Simulation summary

OH adsorbed on Mo(110) precovered with 8.0 O per nm², 1.12 nm² cell by rev-vdW-DF2 → minimum adsorbate–surface O–Mo distance 2.12 Å, oxygen–hydrogen bond length in the adsorbate 0.98 Å